Relaxed structures from a DFT study of these cases:
- an O vacancy with added 2 F near the interface of Al2O3 on As-terminated GaAs(001)
- an O vacancy near the interface of Al2O3 on As-terminated GaAs(001)

They can include metastable forms and reference structures, such as a clean host or a free molecule. Learned potentials proposed many of the starting structures, and made any amorphous part.

A periodic cell (Al56As56F2Ga48H4O77), relaxed in r2SCAN:
243
Lattice="11.3358 0 0 0 11.3358 0 -0.0883 -0.3394 31.3893" pbc="T T T"
As 9.629 3.482 0.055
As 3.628 3.536 0.28
As 1.116 6.544 0.263
As 7.538 7.326 0.315
As 0.87 0.417 0.376
H 0.052 5.49 0.519
As 10.326 10.04 0.568
As 4.851 10.173 0.74
As 6.562 0.607 0.914
Ga 8.581 5.306 1.402
Ga 11.165 2.548 1.635
Ga 2.706 5.299 1.688
Ga 5.379 2.697 1.755
Ga 0.038 8.093 1.809
Ga 5.896 8.207 1.881
Ga 2.75 11.047 1.887
Ga 8.572 10.97 2.079
As 7.066 4.007 2.999
As 4.228 6.776 3.045
As 9.837 6.714 3.121
As 1.313 3.89 3.155
As 1.433 9.516 3.25
As 4.117 1.198 3.282
As 9.929 1.195 3.294
As 7.138 9.574 3.451
Ga 5.643 5.369 4.491
Ga 8.404 2.615 4.572
Ga 11.267 5.337 4.559
Ga 2.863 8.113 4.615
Ga -0.005 11.01 4.631
Ga 2.707 2.585 4.679
Ga 8.544 8.084 4.715
Ga 5.598 11.079 4.658
As 7.036 1.171 6.019
As 4.213 4.003 5.991
As 9.841 3.976 6.022
As 1.382 6.735 5.996
As 7.014 6.732 6.037
As 4.198 9.614 6.028
As 1.358 1.107 6.07
As 9.924 9.597 6.052
Ga 11.252 2.536 7.438
Ga 5.608 2.582 7.423
Ga 2.796 5.377 7.449
Ga 0.005 8.18 7.436
Ga 5.628 8.215 7.43
Ga 8.463 11.049 7.417
Ga 8.44 5.359 7.467
Ga 2.791 11.034 7.467
As 4.211 1.153 8.843
As 1.354 3.955 8.842
As 9.877 6.8 8.838
As 7.039 9.641 8.838
As 9.852 1.129 8.863
As 7.017 3.962 8.873
As 4.197 6.827 8.854
As 1.375 9.609 8.866
Ga 8.456 8.215 10.249
Ga 8.434 2.549 10.283
Ga 2.782 2.559 10.266
Ga 5.624 5.429 10.259
Ga 11.27 5.375 10.262
Ga 2.788 8.226 10.3
Ga 11.268 11.018 10.258
Ga 5.638 11.088 10.259
As 1.353 1.112 11.637
As 7.05 1.14 11.718
As 4.199 4.035 11.65
As 9.803 4.017 11.688
As 1.352 6.785 11.682
As 7.056 6.813 11.698
As 9.825 9.626 11.688
As 4.213 9.683 11.668
Ga 11.215 2.52 12.981
Ga 5.668 2.68 13.044
Ga 2.785 5.408 13.123
Ga 11.208 8.155 13.068
Ga 5.661 8.294 13.054
Ga 2.797 11.096 13.096
Ga 8.414 5.412 13.22
Ga 8.447 11.037 13.169
As 4.223 1.325 14.398
As 1.313 3.884 14.369
As 1.309 9.589 14.388
As 9.883 1.163 14.491
As 4.274 6.902 14.483
As 7.004 9.614 14.605
As 6.995 3.984 14.666
As 9.857 6.818 14.652
Ga 5.645 -0.049 15.806
Ga 2.764 8.284 15.835
Ga 0.042 11.072 15.845
Ga 2.752 2.631 15.906
Ga 11.196 5.127 15.871
Ga 8.487 2.503 16.047
Ga 5.459 5.401 16.042
Ga 8.518 8.318 16.147
As 3.587 10.419 16.913
As 1.869 6.19 16.962
As 9.574 10.222 17.183
As 1.763 0.78 17.281
As 10.153 3.596 17.437
As 3.632 4.448 17.41
As 6.984 1.102 17.519
As 7.09 6.715 17.576
H 5.885 2.188 17.679
H 1.402 6.469 18.369
Al 8.763 5.173 18.601
F 4.144 8.578 19.184
Al 3.984 10.39 19.224
Al 9.984 9.783 19.445
O 9.814 6.024 19.733
Al 6.603 7.137 19.909
O 10.892 8.282 19.941
O 5.211 0.16 20.053
O 8.315 9.973 20.127
O 2.441 10.316 20.097
O 8.193 4.28 20.154
Al 7.219 0.005 20.345
O 2.708 1.901 20.282
O 2.2 7.413 20.295
O 5.474 3.167 20.425
O 5.125 6.193 20.419
Al 1.158 9 20.395
Al 1.413 0.521 20.468
O -0.024 10.619 20.469
O 8.233 1.491 20.56
Al 4.427 1.715 20.585
O 0.238 1.913 20.633
Al 3.977 7.559 20.625
O 0.388 4.555 20.651
Al 7.252 2.989 20.803
O 2.861 4.595 20.834
Al 1.579 5.833 20.847
F 5.694 8.564 20.796
Al 1.546 3.199 20.967
Al 9.923 4.674 20.954
Al 9.712 7.33 20.99
O 7.92 7.521 20.953
Al 4.601 4.636 21.143
Al 9.964 1.577 21.299
Al 7.892 9.117 21.892
O 9.678 3.188 22.067
O 7.213 10.834 22.149
O 9.855 5.958 22.224
O 9.653 8.861 22.178
O 1.077 9.017 22.17
O 1.761 0.554 22.316
O 4.406 1.623 22.355
O 3.785 7.687 22.378
Al 10.949 10.095 22.414
O 10.127 0.362 22.545
O 7.016 2.831 22.588
O 1.354 6.307 22.557
O 1.498 3.381 22.917
O 4.882 4.487 22.855
Al 3.407 0.319 23.044
Al 2.106 7.872 22.999
O 4.149 10.173 22.983
O 6.742 8.468 23.234
Al 4.989 8.739 23.222
Al 8.567 2.993 23.431
Al 5.464 2.526 23.457
Al 1.352 1.743 23.608
Al 1.336 4.997 23.744
Al 7.531 0.151 23.776
Al 9.581 5.86 23.939
O 11.239 10.306 24.212
O 8.631 1.493 24.272
O 6.021 0.871 24.374
O 8.512 4.443 24.376
O 2.755 1.072 24.518
O 8.801 7.321 24.477
Al 10.056 0.363 24.573
O -0.031 1.765 24.64
Al 4.632 5.003 24.595
O 2.797 5.538 24.611
O 8.684 10.357 24.591
O 11.134 5.294 24.699
O 2.086 8.437 24.665
Al 6.752 7.602 24.847
O 4.935 8.157 24.906
O 4.965 3.261 24.951
O 6.312 5.868 25.035
Al 9.14 8.822 25.35
Al 0.806 9.466 25.408
Al 7.525 4.826 25.847
Al 3.522 8.931 25.783
Al 5.623 0.304 26.012
O 4.266 10.528 25.967
Al 2.867 0.487 26.208
O 7.587 8.46 26.274
O 10.752 8.696 26.299
Al -0.004 1.942 26.42
Al 2.773 5.974 26.398
O 1.915 10.304 26.418
O 10.313 0.475 26.532
O 4.193 4.988 26.505
Al 10.851 5.078 26.531
O 9.005 5.566 26.614
Al 4.754 3.328 26.731
O 4.474 1.46 26.847
O 1.724 1.828 26.839
O 7.008 0.007 26.937
O 10.631 3.42 27.005
O 6.58 3.767 26.966
O 1.18 5.554 26.983
O 3.199 7.633 26.966
Al 7.726 8.364 28.002
Al 11.134 8.646 28.115
Al 10.344 0.274 28.302
O 3.78 3.109 28.433
Al 8.848 5.621 28.391
O 7.438 6.699 28.502
Al 1.746 2.325 28.586
O 10.573 5.49 28.642
O 9.422 8.567 28.63
Al 6.96 0.093 28.654
Al 6.834 3.529 28.744
O 1.065 7.585 28.678
O 0.208 10.299 28.684
Al 4.462 1.355 28.755
O 11.225 1.728 28.754
Al 2.98 7.676 28.76
O 8.502 3.987 28.885
Al 1.073 5.705 28.912
O 5.157 -0.28 28.994
O 6.254 1.889 28.999
O 8.813 -0.024 29.132
O 2.682 0.852 29.085
Al 10.561 3.494 29.074
O 2.936 5.865 29.08
O 1.08 3.862 29.163
O 7.119 9.498 29.232
O 4.857 7.758 29.297
O 5.688 4.823 29.403
O 2.955 9.393 29.386
Al 3.928 4.457 29.633
Al 1.764 10.71 29.57
Al 6.12 6.538 29.748
Al 4.77 9.514 29.746
Al 8.807 9.685 29.976
H 6.847 0.433 30.848

A periodic cell (Al56As56F2Ga48H4O77), relaxed in r2SCAN:
243
Lattice="11.3358 0 0 0 11.3358 0 -0.0883 -0.3394 31.3893" pbc="T T T"
As 9.627 3.455 0.035
As 3.652 3.517 0.25
As 1.132 6.52 0.272
As 7.543 7.292 0.304
As 0.887 0.397 0.378
H 0.065 5.464 0.506
As 10.342 10.01 0.554
As 4.863 10.14 0.734
As 6.574 0.573 0.924
Ga 8.583 5.264 1.393
Ga 11.169 2.504 1.612
Ga 2.714 5.252 1.689
Ga 5.389 2.665 1.751
Ga 0.049 8.053 1.817
Ga 5.905 8.162 1.873
Ga 2.768 11.005 1.885
Ga 8.591 10.921 2.082
As 7.086 3.952 3.002
As 4.248 6.718 3.045
As 1.327 3.828 3.147
As 9.851 6.658 3.118
As 1.456 9.467 3.249
As 4.137 1.15 3.283
As 9.951 1.146 3.292
As 7.155 9.517 3.449
Ga 5.662 5.304 4.495
Ga 8.423 2.549 4.579
Ga 11.283 5.271 4.557
Ga 2.881 8.048 4.616
Ga 0.015 10.951 4.631
Ga 2.722 2.522 4.682
Ga 8.559 8.018 4.714
Ga 5.617 11.016 4.664
As 7.067 1.091 6.028
As 4.241 3.923 5.995
As 9.871 3.898 6.03
As 1.41 6.655 5.999
As 7.044 6.651 6.042
As 4.23 9.532 6.036
As 1.389 1.028 6.077
As 9.953 9.519 6.051
Ga 11.283 2.447 7.448
Ga 5.635 2.494 7.432
Ga 0.031 8.094 7.44
Ga 5.66 8.119 7.442
Ga 8.495 10.958 7.426
Ga 2.826 5.287 7.456
Ga 8.468 5.273 7.478
Ga 2.819 10.944 7.476
As 9.915 6.703 8.849
As 7.085 9.532 8.85
As 4.251 1.049 8.854
As 9.895 1.022 8.875
As 1.398 3.849 8.854
As 7.055 3.86 8.885
As 4.241 6.715 8.869
As 1.411 9.506 8.876
Ga 2.822 2.442 10.286
Ga 8.472 2.435 10.292
Ga -0.025 5.267 10.265
Ga 5.662 5.306 10.289
Ga 2.829 8.113 10.303
Ga 8.501 8.108 10.278
Ga -0.027 10.906 10.281
Ga 5.678 10.968 10.265
As 1.407 0.983 11.667
As 7.105 0.999 11.722
As 4.253 3.887 11.688
As 9.859 3.892 11.687
As 1.409 6.657 11.685
As 7.101 6.693 11.721
As 9.884 9.505 11.728
As 4.255 9.56 11.676
Ga 11.264 2.398 12.996
Ga 5.712 2.487 13.072
Ga 2.824 5.268 13.137
Ga 11.291 8.023 13.09
Ga 5.698 8.173 13.071
Ga 2.849 10.95 13.131
Ga 8.473 5.272 13.22
Ga 8.493 10.915 13.206
As 1.377 3.731 14.402
As 9.956 1.036 14.519
As 4.287 1.125 14.469
As 4.31 6.758 14.491
As 1.391 9.438 14.454
As 7.067 3.801 14.64
As 9.946 6.663 14.64
As 7.044 9.48 14.628
Ga 2.809 2.447 15.937
Ga 11.257 4.971 15.903
Ga 2.83 8.107 15.914
Ga 0.097 10.92 15.885
Ga 5.666 11.075 15.929
Ga 5.513 5.202 15.964
Ga 8.573 2.379 16.084
Ga 8.561 8.126 16.101
As 1.955 5.989 17.019
As 9.563 10.078 17.126
As 3.657 10.172 17.149
As 1.819 0.619 17.347
As 3.739 4.262 17.408
As 7.195 6.437 17.375
As 10.231 3.468 17.505
As 7.05 0.991 17.55
H 5.975 2.1 17.715
H 1.501 6.218 18.452
Al 8.812 5.107 18.572
F 6.078 8.963 18.973
Al 10.002 9.878 19.414
Al 6.585 7.394 19.48
Al 4.104 10.486 19.467
O 9.759 6.106 19.688
O 10.881 8.375 19.971
O 5.229 0.431 20.075
O 8.411 10.193 20.147
Al 7.228 0.16 20.23
O 8.2 4.335 20.161
O 2.189 7.602 20.238
O 2.443 10.491 20.151
O 2.675 2.086 20.311
O 5.117 6.519 20.291
Al 1.139 9.173 20.409
O -0.028 10.727 20.44
Al 1.39 0.665 20.45
O 5.446 3.382 20.475
O 8.191 1.64 20.591
Al 4.395 1.935 20.617
O 0.197 2.042 20.639
F 4.545 9.194 20.647
O 0.338 4.686 20.656
O 7.775 7.747 20.741
O 2.843 4.825 20.782
Al 1.501 6.002 20.774
Al 3.855 7.614 20.79
Al 7.206 3.122 20.863
Al 9.592 7.436 20.91
Al 1.508 3.35 20.972
Al 9.87 4.778 20.961
Al 4.609 4.91 21.097
Al 9.924 1.69 21.308
Al 7.845 9.25 21.81
O 9.647 3.296 22.108
O 7.14 10.93 22.1
O 9.71 6.084 22.182
O 9.574 8.923 22.164
O 1.039 9.138 22.186
O 1.705 0.696 22.313
O 4.38 1.708 22.384
Al 10.873 10.166 22.41
O 10.07 0.441 22.532
O 1.261 6.444 22.504
O 3.698 7.728 22.517
O 6.951 2.922 22.647
O 4.854 5.012 22.781
O 1.47 3.51 22.9
Al 3.321 0.412 23.031
Al 2.012 7.973 23.056
O 6.642 8.545 23.14
O 4.034 10.258 23.14
Al 4.899 8.829 23.296
Al 8.533 3.083 23.462
Al 1.32 1.877 23.615
Al 5.51 2.371 23.556
Al 7.535 0.186 23.731
Al 1.287 5.132 23.699
Al 9.512 5.968 23.905
O 11.184 10.383 24.208
O 8.586 1.562 24.267
O 6.024 0.85 24.414
O 8.481 4.541 24.392
O 2.724 1.184 24.518
Al 4.614 5.157 24.516
O 8.728 7.424 24.462
Al 10.027 0.452 24.576
O -0.068 1.86 24.643
O 2.718 5.669 24.59
O 8.653 10.423 24.579
O 11.078 5.414 24.652
O 2.017 8.523 24.715
O 4.943 3.384 24.832
Al 6.738 7.698 24.814
O 4.928 8.266 24.966
O 6.296 5.983 25.064
Al 9.107 8.903 25.363
Al 0.751 9.575 25.427
Al 3.477 9.011 25.816
Al 7.498 4.941 25.857
Al 5.614 0.318 26.069
O 4.222 10.599 26.054
Al 2.838 0.581 26.205
O 7.558 8.552 26.274
O 10.711 8.774 26.308
Al -0.033 2.019 26.439
O 4.141 5.055 26.441
Al 2.717 6.046 26.373
O 1.859 10.422 26.423
O 10.283 0.542 26.519
Al 10.812 5.154 26.479
Al 4.731 3.413 26.647
O 8.995 5.668 26.628
O 4.486 1.557 26.808
O 1.71 1.934 26.812
O 6.544 3.834 26.929
O 7.009 0.051 26.977
O 10.593 3.508 26.984
O 1.121 5.636 26.976
O 3.153 7.694 26.972
Al 7.692 8.428 27.999
Al 11.103 8.698 28.126
Al 10.322 0.33 28.291
O 3.734 3.172 28.402
Al 8.833 5.691 28.411
O 7.406 6.759 28.489
Al 1.76 2.407 28.556
O 9.39 8.614 28.631
Al 6.947 0.16 28.692
Al 4.448 1.432 28.741
O 11.209 1.794 28.696
Al 6.8 3.595 28.711
O 10.543 5.538 28.712
O 1.036 7.642 28.698
O 0.181 10.355 28.676
Al 2.959 7.726 28.763
O 8.462 4.053 28.874
Al 1.04 5.762 28.915
O 5.139 -0.208 29.005
O 2.664 0.906 29.034
O 6.236 1.956 28.993
O 8.805 0.025 29.148
Al 10.546 3.561 29.065
O 2.908 5.915 29.071
O 1.065 3.918 29.153
O 4.839 7.806 29.287
O 7.095 9.549 29.252
O 5.649 4.878 29.369
O 2.948 9.45 29.366
Al 1.754 10.765 29.536
Al 3.899 4.503 29.616
Al 6.097 6.581 29.736
Al 4.764 9.565 29.731
Al 8.794 9.73 29.981
H 6.864 0.411 30.856

A periodic cell (Al56As56F2Ga48H4O77), relaxed in r2SCAN:
243
Lattice="11.3358 0 0 0 11.3358 0 -0.0883 -0.3394 31.3893" pbc="T T T"
As 9.629 3.476 0.048
As 3.634 3.532 0.27
As 1.122 6.54 0.259
As 7.54 7.32 0.296
As 0.87 0.407 0.369
H 0.059 5.485 0.513
As 10.322 10.029 0.548
As 4.856 10.164 0.735
As 6.567 0.599 0.909
Ga 8.586 5.3 1.398
Ga 11.172 2.537 1.625
Ga 2.713 5.29 1.687
Ga 5.388 2.692 1.751
Ga 0.043 8.089 1.805
Ga 5.906 8.198 1.876
Ga 2.757 11.038 1.883
Ga 8.581 10.96 2.074
As 7.079 3.995 2.999
As 4.244 6.762 3.044
As 9.85 6.702 3.118
As 1.324 3.875 3.152
As 1.446 9.505 3.248
As 4.129 1.187 3.28
As 9.944 1.182 3.291
As 7.152 9.56 3.449
Ga 5.66 5.356 4.496
Ga 8.423 2.601 4.575
Ga 11.283 5.324 4.561
Ga 2.88 8.101 4.616
Ga 0.013 10.999 4.634
Ga 2.724 2.573 4.683
Ga 8.561 8.072 4.717
Ga 5.615 11.066 4.661
As 7.06 1.152 6.023
As 4.237 3.985 5.996
As 9.864 3.958 6.029
As 1.406 6.717 5.999
As 7.038 6.715 6.044
As 4.223 9.595 6.035
As 1.382 1.089 6.078
As 9.947 9.58 6.055
Ga 5.636 2.563 7.432
Ga 0.033 8.163 7.442
Ga 5.657 8.195 7.445
Ga 8.491 11.03 7.427
Ga 11.279 2.519 7.45
Ga 8.467 5.343 7.479
Ga 2.823 5.359 7.457
Ga 2.819 11.015 7.479
As 9.912 6.78 8.849
As 4.247 1.13 8.856
As 9.883 1.105 8.876
As 1.389 3.933 8.856
As 7.049 3.938 8.885
As 4.231 6.799 8.868
As 1.407 9.583 8.877
As 7.076 9.618 8.854
Ga 2.82 2.534 10.284
Ga 8.469 2.526 10.301
Ga -0.027 5.357 10.277
Ga 5.658 5.397 10.281
Ga 2.824 8.199 10.314
Ga 8.501 8.196 10.271
Ga -0.03 10.996 10.275
Ga 5.679 11.067 10.277
As 1.396 1.084 11.656
As 7.093 1.114 11.745
As 4.239 3.996 11.682
As 9.851 3.989 11.7
As 1.399 6.754 11.706
As 7.099 6.785 11.709
As 9.878 9.604 11.717
As 4.249 9.66 11.678
Ga 11.264 2.496 13.003
Ga 5.697 2.63 13.088
Ga 11.277 8.141 13.1
Ga 5.703 8.27 13.057
Ga 2.838 11.065 13.122
Ga 2.825 5.37 13.158
Ga 8.461 5.38 13.226
Ga 8.504 11.023 13.202
As 1.369 3.827 14.419
As 1.389 9.56 14.446
As 9.961 1.14 14.532
As 4.259 1.261 14.458
As 4.32 6.879 14.489
As 9.92 6.782 14.648
As 7.042 9.593 14.603
As 7.049 3.947 14.675
Ga 5.671 -0.122 15.869
Ga 11.248 5.098 15.894
Ga 2.863 8.269 15.898
Ga 0.12 11.033 15.908
Ga 2.813 2.574 15.982
Ga 5.516 5.379 16.025
Ga 8.536 2.473 16.076
Ga 8.559 8.279 16.104
As 1.936 6.16 16.965
As 9.572 10.207 17.134
As 3.73 10.302 17.125
As 1.871 0.685 17.396
As 3.707 4.433 17.428
As 7.026 1.072 17.535
As 10.166 3.612 17.476
As 7.129 6.729 17.517
H 5.928 2.162 17.697
H 1.49 6.439 18.375
Al 8.769 5.214 18.608
F 4.013 8.286 19.341
Al 9.983 9.852 19.402
Al 4.202 10.174 19.497
O 9.852 6.037 19.749
Al 6.56 7.451 19.748
O 10.798 8.357 19.956
O 5.21 0.312 20.098
F 5.911 9.19 20.13
O 8.196 4.316 20.161
O 8.413 10.154 20.173
O 2.529 10.327 20.161
Al 7.161 0.061 20.327
Al 1.438 0.526 20.334
O 2.654 2.115 20.298
O 1.916 7.469 20.276
O 5.463 3.285 20.432
Al 1.107 9.077 20.391
O 0.025 10.646 20.386
O 5.352 6.385 20.515
O 8.172 1.551 20.56
Al 4.382 1.844 20.574
O 0.13 1.858 20.559
Al 3.672 7.089 20.575
O 0.405 4.522 20.679
Al 7.228 3.045 20.805
O 3.101 5.309 20.789
O 7.892 7.69 20.828
Al 1.422 5.905 20.879
Al 9.878 4.69 20.963
Al 9.655 7.384 20.968
Al 1.32 3.065 21.053
Al 4.771 4.809 21.173
Al 9.876 1.563 21.276
Al 7.899 9.214 21.86
O 9.676 3.195 22.069
O 1.75 0.663 22.247
O 9.784 5.987 22.213
O 9.62 8.874 22.234
O 1.031 9.092 22.178
O 7.177 10.886 22.153
O 4.369 1.699 22.346
O 3.709 7.722 22.264
Al 10.905 10.114 22.431
O 10.089 0.369 22.525
O 6.997 2.877 22.593
O 1.254 6.358 22.596
O 1.472 3.414 22.903
O 4.891 4.536 22.877
O 4.142 10.211 22.912
Al 3.388 0.355 22.985
Al 2.058 7.929 22.961
O 6.67 8.466 23.113
Al 4.914 8.734 23.142
Al 8.551 3.021 23.432
Al 5.441 2.563 23.458
Al 1.339 1.753 23.619
Al 7.5 0.188 23.773
Al 1.296 5.041 23.767
Al 9.536 5.891 23.934
O 11.225 10.364 24.218
O 8.611 1.521 24.268
O 5.995 0.911 24.372
O 8.484 4.47 24.378
O 2.731 1.052 24.495
O 8.727 7.346 24.457
Al 10.027 0.392 24.581
O -0.055 1.802 24.634
Al 4.611 5.033 24.61
O 2.768 5.549 24.615
O 2.068 8.476 24.637
O 8.651 10.384 24.585
O 11.087 5.319 24.7
Al 6.721 7.626 24.771
O 4.891 8.161 24.831
O 4.908 3.28 24.949
O 6.283 5.897 25.032
Al 9.096 8.843 25.337
Al 0.785 9.495 25.397
Al 7.496 4.861 25.849
Al 3.508 8.936 25.75
O 4.248 10.532 25.944
Al 5.597 0.318 26.001
Al 2.846 0.494 26.196
O 7.531 8.487 26.241
O 10.721 8.711 26.27
Al -0.028 1.965 26.422
Al 2.747 5.986 26.405
O 1.887 10.322 26.422
O 10.284 0.5 26.523
O 4.173 5.01 26.511
Al 10.815 5.1 26.533
O 8.979 5.598 26.615
Al 4.724 3.341 26.727
O 4.445 1.467 26.839
O 1.707 1.851 26.816
O 6.981 0.023 26.929
O 3.181 7.651 26.947
O 10.599 3.441 27.002
O 6.553 3.783 26.955
O 1.148 5.57 26.974
Al 7.686 8.379 27.969
Al 11.106 8.658 28.093
Al 10.32 0.287 28.292
O 3.749 3.121 28.421
Al 8.823 5.645 28.396
O 7.404 6.716 28.482
Al 6.936 0.105 28.646
Al 1.735 2.342 28.567
O 10.549 5.506 28.642
O 9.389 8.574 28.596
Al 4.439 1.365 28.749
O 11.209 1.74 28.73
Al 6.81 3.545 28.733
O 1.042 7.601 28.661
Al 2.96 7.694 28.744
O 0.179 10.309 28.669
O 8.473 4.011 28.885
Al 1.049 5.721 28.909
O 5.135 -0.267 28.992
O 6.229 1.904 28.987
O 8.791 -0.019 29.122
O 2.658 0.862 29.066
Al 10.543 3.508 29.068
O 2.913 5.879 29.056
O 1.062 3.875 29.151
O 7.092 9.505 29.214
O 4.834 7.769 29.287
O 5.661 4.837 29.389
O 2.937 9.406 29.375
Al 3.904 4.47 29.623
Al 1.741 10.719 29.551
Al 6.098 6.55 29.738
Al 4.752 9.524 29.74
Al 8.783 9.682 29.958
H 6.855 0.421 30.841

A periodic cell (Al56As56F2Ga48H4O77), relaxed in r2SCAN:
243
Lattice="11.3358 0 0 0 11.3358 0 -0.0883 -0.3394 31.3893" pbc="T T T"
As 9.618 3.483 0.051
As 3.629 3.546 0.265
As 1.107 6.547 0.254
As 7.528 7.318 0.316
As 0.867 0.415 0.374
H 0.041 5.491 0.495
As 10.312 10.043 0.559
As 4.839 10.162 0.743
As 6.548 0.599 0.921
Ga 8.562 5.294 1.399
Ga 11.152 2.529 1.625
Ga 2.69 5.289 1.684
Ga 5.365 2.69 1.755
Ga 0.02 8.087 1.801
Ga 5.883 8.19 1.878
Ga 2.739 11.034 1.887
Ga 8.558 10.957 2.08
As 7.056 3.988 3.003
As 4.216 6.758 3.046
As 1.3 3.872 3.149
As 9.826 6.697 3.117
As 1.421 9.5 3.248
As 4.105 1.184 3.283
As 9.918 1.18 3.295
As 7.126 9.555 3.452
Ga 5.63 5.346 4.492
Ga 8.392 2.592 4.576
Ga 11.254 5.315 4.557
Ga 2.848 8.091 4.615
Ga 11.318 10.988 4.63
Ga 2.693 2.566 4.679
Ga 8.532 8.061 4.713
Ga 5.585 11.057 4.66
As 7.028 1.142 6.024
As 9.832 3.948 6.027
As 4.204 3.975 5.994
As 1.372 6.707 5.999
As 7.006 6.704 6.039
As 4.188 9.586 6.032
As 1.349 1.079 6.072
As 9.915 9.569 6.053
Ga 5.597 2.549 7.427
Ga 11.243 2.502 7.442
Ga -0.006 8.148 7.439
Ga 5.618 8.179 7.433
Ga 8.454 11.014 7.42
Ga 2.787 5.344 7.452
Ga 8.429 5.327 7.472
Ga 2.779 11.002 7.471
As 4.203 1.115 8.849
As 1.349 3.915 8.847
As 9.871 6.762 8.845
As 7.035 9.598 8.842
As 9.846 1.087 8.87
As 7.007 3.924 8.881
As 4.191 6.787 8.862
As 1.366 9.571 8.874
Ga 2.775 2.517 10.275
Ga 8.427 2.506 10.286
Ga 11.266 5.332 10.265
Ga 5.613 5.383 10.274
Ga 2.779 8.182 10.305
Ga 8.448 8.17 10.259
Ga 5.631 11.041 10.258
Ga 11.259 10.973 10.271
As 1.347 1.068 11.65
As 7.046 1.087 11.716
As 4.191 3.984 11.673
As 9.803 3.969 11.691
As 1.352 6.731 11.692
As 7.054 6.761 11.713
As 4.208 9.635 11.67
As 9.822 9.571 11.706
Ga 11.209 2.477 12.993
Ga 5.664 2.611 13.05
Ga 11.207 8.09 13.084
Ga 5.65 8.24 13.057
Ga 2.791 11.041 13.1
Ga 2.774 5.356 13.15
Ga 8.417 5.351 13.229
Ga 8.436 10.987 13.174
As 4.215 1.263 14.411
As 1.298 3.827 14.41
As 1.315 9.526 14.395
As 9.886 1.104 14.498
As 4.281 6.839 14.499
As 6.994 9.561 14.604
As 7.001 3.906 14.663
As 9.86 6.747 14.675
Ga 5.614 -0.133 15.818
Ga 2.768 8.22 15.847
Ga 0.047 11.007 15.846
Ga 2.758 2.571 15.928
Ga 11.194 5.064 15.939
Ga 5.5 5.34 16.045
Ga 8.476 2.418 16.056
Ga 8.503 8.259 16.138
As 3.565 10.345 16.95
As 1.887 6.125 16.999
As 9.58 10.152 17.169
As 1.755 0.717 17.296
As 3.662 4.388 17.418
As 6.977 1.018 17.517
As 10.154 3.459 17.514
As 7.103 6.668 17.527
H 5.898 2.118 17.706
H 1.462 6.419 18.418
Al 8.754 5.114 18.491
F 4.406 8.577 19.237
Al 4.027 10.339 19.251
Al 9.985 9.751 19.435
O 9.672 5.927 19.787
O 5.207 0.174 20.029
O 7.548 4.641 20.033
Al 6.884 6.378 19.957
O 10.89 8.225 19.952
O 8.311 10.019 20.092
O 2.48 10.309 20.129
Al 7.215 0.07 20.259
O 2.683 1.903 20.276
O 2.314 7.476 20.3
O 5.37 3.139 20.437
Al 1.181 8.993 20.407
O -0.005 10.595 20.425
Al 1.403 0.527 20.451
O 8.179 1.628 20.465
O 5.188 6.195 20.532
Al 4.387 1.678 20.603
O 0.226 1.96 20.611
O 0.493 4.64 20.601
Al 4.12 7.63 20.719
Al 7.144 3.092 20.759
O 2.89 4.599 20.836
Al 1.577 3.223 20.947
Al 1.701 5.905 20.868
O 7.827 7.518 20.915
Al 10.147 4.772 21.032
Al 9.649 7.369 21.008
Al 9.922 1.635 21.207
Al 4.593 4.626 21.18
F 5.393 8.883 21.264
Al 7.815 9.155 21.817
O 9.566 3.301 21.904
O 9.59 8.907 22.117
O 7.195 10.909 22.084
O 1.042 9.022 22.178
O 1.723 0.573 22.31
O 9.919 6.033 22.255
O 10.097 0.417 22.449
O 4.381 1.564 22.368
Al 10.91 10.13 22.381
O 6.965 2.874 22.548
O 3.763 7.599 22.471
O 1.368 6.339 22.565
O 1.464 3.42 22.89
O 4.849 4.443 22.883
Al 2.108 7.923 23.039
Al 3.347 0.3 23.081
Al 5.016 8.763 23.13
O 3.964 10.101 23.217
O 6.798 8.552 23.263
Al 8.519 3.05 23.36
Al 5.422 2.526 23.454
Al 1.323 1.779 23.59
Al 7.504 0.176 23.731
Al 1.354 5.032 23.755
Al 9.607 5.905 23.975
O 8.607 1.545 24.185
O 11.192 10.355 24.174
O 8.528 4.477 24.335
O 5.993 0.858 24.369
O 2.72 1.136 24.519
O 8.825 7.367 24.472
Al 10.02 0.418 24.562
O -0.07 1.817 24.611
Al 4.644 5.015 24.611
O 2.807 5.546 24.629
O 8.666 10.422 24.578
O 11.151 5.319 24.711
O 2.056 8.496 24.709
Al 6.771 7.632 24.828
O 4.986 8.159 24.862
O 4.989 3.268 24.967
O 6.331 5.883 25.005
Al 9.13 8.882 25.333
Al 0.78 9.562 25.404
Al 3.597 8.897 25.695
Al 7.531 4.838 25.825
Al 5.57 0.286 26.007
O 4.178 10.531 26.027
Al 2.81 0.552 26.22
O 7.592 8.493 26.262
O 10.731 8.76 26.286
Al -0.021 1.996 26.397
Al 2.789 5.986 26.414
O 1.727 10.513 26.447
O 10.268 0.547 26.513
O 4.22 5.011 26.509
Al 10.858 5.113 26.552
O 8.999 5.593 26.587
Al 4.765 3.342 26.738
O 4.452 1.478 26.843
O 1.707 1.952 26.82
O 6.957 -0.005 26.934
O 3.22 7.662 26.939
O 10.604 3.457 27.009
O 6.598 3.791 26.962
O 1.193 5.571 26.988
Al 7.718 8.403 27.989
Al 11.123 8.685 28.095
Al 10.327 0.316 28.279
O 3.789 3.143 28.43
Al 8.839 5.663 28.366
O 7.428 6.736 28.487
Al 6.94 0.12 28.649
Al 1.717 2.371 28.577
O 10.567 5.545 28.606
O 9.413 8.594 28.619
Al 6.84 3.559 28.74
O 1.065 7.624 28.652
Al 2.979 7.716 28.731
O 0.165 10.332 28.699
Al 4.446 1.386 28.75
O 11.213 1.76 28.751
O 8.507 4.032 28.886
Al 1.069 5.744 28.91
O 5.143 -0.24 29.022
O 6.251 1.919 28.983
O 8.797 0.016 29.112
O 2.655 0.891 29.054
Al 10.537 3.523 29.068
O 2.937 5.899 29.063
O 1.056 3.902 29.171
O 7.116 9.527 29.231
O 4.851 7.793 29.287
O 5.69 4.854 29.394
O 2.942 9.43 29.366
Al 1.743 10.744 29.536
Al 3.932 4.49 29.625
Al 6.115 6.571 29.737
Al 4.75 9.544 29.745
Al 8.811 9.727 29.952
H 6.839 0.427 30.856
